## Ta(NMe2)5 adsorbed on bare anatase TiO2(101), molecular adsorption, coverage 0.52 nm⁻²
r2SCAN+rVV10 results
shortest bond from adsorbate Ta to surface O: 2.27 Å
shortest bond from adsorbate N to surface Ti: 2.14 Å
largest change in Ta-N bond length on adsorption: 0.317 Å
largest change in C-N bond length on adsorption: 0.036 Å
largest change in C-H bond length on adsorption: -0.011 Å